The (11-20) surface plane of rhombohedral CTiV (R3m) (slab thickness = 4.5 Å) was studied in v2-sregTM, where its average DOS within approximately ±0.2 eV of the Fermi level equals 0.913 states/eV per atom.
The (100) surface plane of monoclinic GeNi5 (C2/m) (slab thickness = 14.7 Å) was studied in PBEsol, where its WF equals 4.60 eV.
The (11-20) surface plane of rhombohedral AuCu2Sn3 (R-3) (slab thickness = 3.6 Å) was studied in r²SCAN, where its calculated band gap equals 0.00 eV.
Within PBEsol, the (110) surface plane of marcasite-type Bi2Pt (slab thickness = 8.6 Å) is found to have a surface energy of 0.82 J m-2.
Within r2SCAN+D3(BJ), the (10-10) surface plane of hexagonal BaInPd (P-62m) (slab thickness = 6.7 Å) (remark: doubtful) is found to have an average DOS within approximately ±0.2 eV of the Fermi level of 0.569 states/eV per atom.
Within BEEF-vdW, a neutral W antisite on the Mo site (W_{Mo}) in trigonal C3CrMoW (P3m1) (cell size N_atoms = 24) (remark: doubtful: the average over energy may be far from the value at the Fermi level itself, and can even change the other way) is found to have an average DOS within approximately ±0.4 eV of the Fermi level of 0.257 states/eV per atom.
Within HSEsol, the (110) surface plane of cubic AsRhS (P213) (slab thickness = 8.1 Å) is found to have a calculated band gap of 0.40 eV. Experimentally, bulk AsRhS (phase not stated) has a band gap of 1.2 eV.
Within HSE06, the (100) surface plane of tetragonal AuMgZn2 (I4/mmm) (slab thickness = 8.1 Å) is found to have a calculated band gap of 0.00 eV.
tetragonal CaRuSn (P4/nmm) was studied in TASK, where its average DOS within approximately ±0.2 eV of the Fermi level equals 0.329 states/eV per atom.
The (001) surface plane of orthorhombic In5NiPd6 (Immm) (slab thickness = 12.9 Å) was studied in PBEsol, where its average DOS within approximately ±0.2 eV of the Fermi level equals 0.452 states/eV per atom.
Within r2SCAN+SOC, the (100) surface plane of tetragonal Ag2AsSbSr (P4/nmm) (slab thickness = 11.5 Å) is found to have a WF of 4.24 eV.
Mg3PdIn (C2/m) was studied in LDA (remark: doubtful: it includes the strain energy of another functional's geometry), where its heat of formation equals -0.36 eV per atom.
Within HSE12s, orthorhombic MoNbP3Ta (Amm2) is found to have an average DOS within approximately ±0.4 eV of the Fermi level of 0.240 states/eV per atom.
tetragonal Ge5N8Zr (I-4) was studied in PBEsol, where its heat of formation equals -0.31 eV per atom.
Fe substituting for Co (Fe_{Co}) (site 1 of 2) in G-phase Al16Co7Ti6 (1 out of 7) was studied in PBEsol, where its average DOS within approximately ±0.4 eV of the Fermi level equals 0.816 states/eV per atom, its spin polarization near the Fermi level equals -0.60 %, its total spin magnetic moment of the cell equals 0.279 Bohr magnetons and its highest spin moment of any atom equals 0.064 Bohr magnetons.
Within PET-OMAD-S (machine-learned potential), the (10-11) surface plane of trigonal BaCa2P2 (P-3m1) (slab thickness = 14.5 Å) is found to have a surface energy of 0.44 J m-2.
Within r²SCAN, a neutral vacant Pd site (Vac_{Pd}) (site 2 of 3) in tetragonal Ca2Ga3Pd4Sb (P-4m2) (cell size N_atoms = 30) is found to have an average DOS within approximately ±0.4 eV of the Fermi level of 0.409 states/eV per atom.
The (100) surface plane of monoclinic CuGaO4Sn2 (C2/m) (slab thickness = 11.3 Å) was studied in HISS, where its calculated band gap equals 2.33 eV.
Within EAM (force field), monoclinic Co2Cu4Ni5 (Cm) is found to have a polycrystalline shear modulus in the Voigt-Reuss-Hill approximation of 74.32 GPa, an aggregate Young's modulus Y (VRH) of 192.8 GPa, a maximum zone-centre phonon frequency ω_max of the modelled cell of 291.6 cm^-1, an E_mix (ref. Ni5Cu6 and Ni5Co6, both C2/m) of 5.468 meV atom⁻¹, a VRH Poisson's ratio of 0.297 and a longitudinal wave speed cL in a polycrystal of 5.368 km/s.
Within HSE06, the (001) surface plane of tetragonal Ni4Sb2Y (P42/mnm) (slab thickness = 10.0 Å) is found to have a WF of 4.41 eV.
The (001) surface plane of monoclinic Cu2S3Zr (C2/m) (slab thickness = 19.2 Å) was studied in HSE06, where its surface energy equals 0.35 J m-2.
Within AM05, neutral interstitial In (In_{i}) in tetragonal In5PdZr (P4/mmm) (cell size N_atoms = 28) is found to have an average DOS within approximately ±0.4 eV of the Fermi level of 0.500 states/eV per atom.
Within PBEsol, cubic Ba3Ga4Ru4 (I-43m) is found to have a calculated HOMO-LUMO gap of 0.000 eV.
Within PET-OMAD-S (machine-learned potential), hexagonal C2InNb4Se (P-6m2) is found to have a lowest Γ-point phonon frequency excluding acoustic modes (imaginary reported as negative) of 74.20 cm^-1.